MoF2 on F-precovered Mo(110) (3.6 F/nm²), 1.12 nm² cell by RPBE//rev-vdW-DF2 (remark: the same calculation in rev-vdW-DF2 missed its lab check on clean surfaces) => E_f [reference phases: Mo(s), HF(g), H2(g)] -1.46 eV, adsorption energy difference from the bare surface (positive if weaker) -0.04 eV